compound & space group & system & functional & remark & energy of substitution [eV] \\
\hline
Sn3Si11C2 & P3m1 & Mg substituting for Sn (site 1 of 3), 1 in 9 & hybrid DFT (HSE06) & - & 0.25 \\
Mg2Cd3HgS6 & Cm & Bi substituting for S (next to 3 Cd and 1 Mg), 1 in 18 & DFT (PBEsol) & - & 3.26 \\
Rb$_{2}$CdFCl$_{3}$ & #71 & Na substitutional on Rb, on 1 of 10 sublattice sites & optB88-vdW & doubtful: it includes the strain energy of another functional's geometry & 0.85 \\
ordered In$_{0.75}$Al$_{0.25}$As & #121 & S substitutional on As, on 1 of 16 sublattice sites & DFT (PBEsol) & - & -0.10 \\
MgPt4Zn3 & I4/mmm & Cd substituting for Zn (next to 4 Mg and 8 Pt), 1 in 15 & MACE-MPA-0 (machine-learned potential) & - & 0.62 \\
Al$_{5}$N$_{4}$As & #8 & Sn substitutional on Al (next to 4 N), on 1 of 15 sublattice sites & DFT (PBEsol) & - & 4.14 \\
YInO$_{3}$ & #185 & Lu substitutional on Y (site 2 of 2), on 1 of 6 sublattice sites & MACE-MPA-0 (machine-learned potential) & - & -0.17 \\
Zr$_{2}$TiMoC$_{4}$ & #2 & Ge substitutional on C (next to 2 Mo, 1 Ti and 3 Zr), on 1 of 16 sublattice sites & vdW-DF3-opt2 & doubtful: it includes the strain energy of another functional's geometry & 2.40 \\
Y3Pd2 & R-3 & Hf substituting for Y (10-fold site), 1 in 18 & DFT (PBEsol) & - & 0.67 \\
TiAgZn$_{6}$ & #123 & Sc substitutional on Ti, on 1 of 4 sublattice sites & DFT (PBEsol) & - & -0.40 \\
Zr$_{5}$Ga$_{3}$O & #193 & Pb substitutional on Zr (17-fold site), on 1 of 20 sublattice sites & r2SCAN+SOC & doubtful: it includes the strain energy of another functional's geometry & 2.43 \\
rhombohedral BaTiO$_{3}$ & #160 & Mo substitutional on Ti, on 1 of 7 sublattice sites & WC & doubtful: it includes the strain energy of another functional's geometry & 3.76 \\
Cd$_{2}$ZnS$_{2}$Se & #146 & I substitutional on Se (next to 4 Cd), on 1 of 4 sublattice sites & AM05 & doubtful: it includes the strain energy of another functional's geometry & 1.42 \\
MgAl6HfN8 & C2/m & Ga substituting for Al (site 1 of 3), 1 in 12 & DFT (r2SCAN) & - & 2.72 \\
CaMgLa$_{2}$ & #123 & Ta substitutional on Ca, on 1 of 8 sublattice sites & hybrid DFT (HSE06) & - & 2.88 \\
CdSn7O8 & P4mm & Sb substituting for Sn (site 1 of 7), 1 in 14 & rVV10 & - & 1.14 \\
PdNiGe & #129 & Bi substitutional on Pd, on 1 of 8 sublattice sites & PET-OMat-S (machine-learned potential) & - & 3.10 \\
CdZn$_{2}$S$_{3}$ & #8 & Al substitutional on Cd (site 2 of 2), on 1 of 6 sublattice sites & AM05 & doubtful: it includes the strain energy of another functional's geometry & 0.29 \\
BeGeAs$_{2}$ & #122 & Se substitutional on As, on 1 of 20 sublattice sites & DFT (PBEsol) & - & 0.41 \\
Ga$_{5}$Al$_{2}$Sb$_{7}$ & #119 & As substitutional on Sb (site 4 of 4), on 1 of 14 sublattice sites & PET-OMAD-S+D3(BJ) (machine-learned potential) & - & -0.28 \\
L10 NiPt & P4/mmm & Zn substituting for Pt, 1 in 16 & DFT (PBEsol) & - & -0.51 \\
AgInHfS$_{4}$ & #74 & Cd substitutional on In, on 1 of 4 sublattice sites & DFT (r2SCAN) & - & 1.12 \\
Ru$_{2}$Al$_{3}$ & #139 & Cr substitutional on Al (next to 6 Al and 8 Ru), on 1 of 15 sublattice sites & hybrid DFT (HSE06) & doubtful: it includes the strain energy of another functional's geometry & 1.81 \\
CdZn7Te8 & P3m1 & In substituting for Zn (site 5 of 7), 1 in 21 & DFT (r2SCAN) & - & 1.26 \\
B3 BeTe & - & Cl substitutional on Te, on 1 of 27 sublattice sites & DFT-LDA & doubtful: it includes the strain energy of another functional's geometry & 0.87 \\
Sn$_{7}$Ge$_{2}$Si$_{5}$ & #44 & As substitutional on Sn (site 6 of 7), on 1 of 14 sublattice sites & hybrid DFT (HSE06) & doubtful: it includes the strain energy of another functional's geometry & 0.30 \\
Heusler FeCo$_{2}$Ga & - & Al substitutional on Ga, on 1 of 8 sublattice sites & DFT (PBEsol) & - & -0.44 \\
Sr$_{3}$MnN$_{3}$ & #63 & Pt substitutional on Mn, on 1 of 4 sublattice sites & DFT (PBEsol) & - & 1.71 \\
Ga$_{4}$P$_{2}$AsSb & #6 & Si substitutional on As, on 1 of 4 sublattice sites & rMS-RPBEl & doubtful: it includes the strain energy of another functional's geometry & 1.06 \\
Pd4Ag3Cu & C2/m & Cd substituting for Pd, 1 in 16 & hybrid DFT (HSE06) & doubtful: it includes the strain energy of another functional's geometry & -0.80 \\
chalcopyrite CuAlS$_{2}$ & #122 & Ge substitutional on Al, on 1 of 8 sublattice sites & SCAN & doubtful: it includes the strain energy of another functional's geometry & 3.30 \\
Pd$_{7}$CuAs$_{2}$ & #139 & Si substitutional on As, on 1 of 6 sublattice sites & r2SCAN+SOC & doubtful: it includes the strain energy of another functional's geometry & -0.87 \\